Simulation summary

Si-centred dangling bond with mixed Si₂Ge back-bonding in HfO2/SiO2/Si0.75Ge0.25(001) strained to Si, 0.4 Å into the Si0.75Ge0.25 from interface 1, the upper (001) face of Si0.75Ge0.25 against SiO2, total charge 0, reaction: Si-H + H′2 → Si-H′ + HH′ by HISS (remark: one path at one site in one model; more than one step, with one saddle converged; the same calculation in HSE06 missed its lab check) → transition-state energy relative to the isolated neutral passivated site and gas-phase H2 2.86 eV